First-principles data

PBEsol on rescaled r²SCAN geometries gives an extra F atom in amorphous TaC (mean over cells, without zero-point energy) (remark: not checked against measurements; an unconverged hop may be higher; leaves out a cell with no converged saddle; for H in metallic glasses such barriers are mostly above the measured ones; a learned potential made the glass) an activation energy of permeation (per atom, from F2 gas) of -0.38 eV.
DFT (r2SCAN) gives an excess boron atom in a-TiSi (averaged over supercells, no ZPE correction) (remark: not checked against measurements; the chain of hops may not join up in DFT; for H in metallic glasses such barriers are mostly above the measured ones; a learned potential made the glass) an activation energy of permeation (per atom, from α-rhombohedral B) of 1.40 eV and an activation energy of diffusion of 2.14 eV.
PBEsol on rescaled r²SCAN geometries predicts that an excess chlorine atom in a-W4N (in one cell, at the highest saddle of the easiest endless path, with nearby atoms W 2.33, W 2.39, W 2.47, W 2.52, N 2.60, W 2.71, W 2.97 Å away, without zero-point energy) (remark: not checked against measurements; an unconverged hop may be higher; for H in metallic glasses such barriers are mostly above the measured ones; a learned potential made the glass) has an activation energy of permeation (per atom, from Cl2 gas) of 3.86 eV.
DFT (r2SCAN) predicts that an extra He atom in amorphous Ru50Ta50 (in one cell, at the highest saddle of the easiest endless path, with nearby atoms Ta 1.81, Ta 2.08, Ru 2.27 Å away, without zero-point energy) (remark: not checked against measurements; for H in metallic glasses such barriers are mostly above the measured ones; a learned potential made the glass) has an activation energy of permeation (per atom, from He gas) of 4.09 eV and an activation energy of diffusion of 1.70 eV.
PBEsol on rescaled r²SCAN geometries predicts that an excess carbon atom in a-WN (averaged over supercells, no ZPE correction) (remark: not checked against measurements; a lower path may have been missed; a cell of the glass isn't fully settled; the settled glass's own saddles weren't calculated, which makes the barrier unsure; an unconverged hop may be higher; for H in metallic glasses such barriers are mostly above the measured ones; a learned potential made the glass) has an activation energy of permeation (per atom, from diamond) of 3.35 eV.
RPBE on rescaled r²SCAN geometries gives an extra C atom in amorphous W36Si14N50 (mean over cells, without zero-point energy) (remark: not checked against measurements; a cell of the glass isn't fully settled; the settled glass's own saddles weren't calculated, which makes the barrier unsure; the glass itself settled at a saddle, which makes this unsure; leaves out a cell with no converged saddle; for H in metallic glasses such barriers are mostly above the measured ones; a learned potential made the glass) an activation energy of permeation (per atom, from diamond) of 3.13 eV.
DFT (r2SCAN) predicts that an excess chlorine atom in a-W64B20N16 (in one cell, at the highest saddle of the easiest endless path, with nearby atoms W 2.22, W 2.27, W 2.28, W 2.42, W 2.62 Å away, without zero-point energy) (remark: not checked against measurements; for H in metallic glasses such barriers are mostly above the measured ones; a learned potential made the glass) has an activation energy of permeation (per atom, from Cl2 gas) of 4.71 eV.
DFT (r2SCAN) gives an excess oxygen atom in a-Ru50Ti50 (in one cell, at the highest saddle of the easiest endless path, with nearby atoms Ti 2.01, Ti 2.05, Ru 2.08, Ti 2.13, Ru 2.31 Å away, without zero-point energy) (remark: not checked against measurements; for H in metallic glasses such barriers are mostly above the measured ones; a learned potential made the glass) an activation energy of permeation (per atom, from triplet O2 gas) of -2.39 eV and an activation energy of diffusion of 2.23 eV.
PBEsol on rescaled r²SCAN geometries gives an excess helium atom in a-Ti35Si22N43 (single model, transition state limiting the easiest long-range path, neighbours Ti (1.93 Å), Ti (2.21 Å), N (2.25 Å), ZPE not included) (remark: not checked against measurements; for H in metallic glasses such barriers are mostly above the measured ones; a learned potential made the glass) an activation energy of permeation (per atom, from He gas) of 2.56 eV.
PBEsol on rescaled r²SCAN geometries gives an excess oxygen atom in a-Pd80Si20 (in one cell, at the highest saddle of the easiest endless path, with nearby atoms Pd 2.13, Pd 2.15, Pd 2.24, Pd 2.24, Pd 2.61, Pd 2.64 Å away, without zero-point energy) (remark: not checked against measurements; for H in metallic glasses such barriers are mostly above the measured ones; a learned potential made the glass) an activation energy of permeation (per atom, from triplet O2 gas) of 0.66 eV and an activation energy of diffusion of 1.28 eV.
DFT (r2SCAN) predicts that an excess sulfur atom in a-Ta2N (averaged over supercells, no ZPE correction) (remark: not checked against measurements; an unconverged hop may be higher; for H in metallic glasses such barriers are mostly above the measured ones; a learned potential made the glass) has an activation energy of permeation (per atom, from triplet S2 gas) of 1.05 eV.